Compound & Space group & Theory & Formation energy [eV/atom] \\
\hline
Ta$_2$PdSe$_2$S$_4$ & C2/m & r2SCAN+rVV10 & -0.93 \\
Cu2ZnSnSe3S & Cm & r²SCAN & -0.49 \\
KFe$_2$As$_2$ & I4/mmm & r²SCAN & -0.40 \\
SrMgCoF$_6$ & P$\bar{3}$1c & r2SCAN+U & -3.46 \\
AgAlTe$_2$ & Pmn2$_1$ & r2SCAN+rVV10 & -0.32 \\
MnTaO4 & P-1 & r2SCAN+U & -2.71 \\
Rb2CuCl4 & Cmce & r2SCAN+rVV10 & -1.69 \\
Hg$_3$S$_2$F$_2$ & I2$_1$3 & r²SCAN & -0.90 \\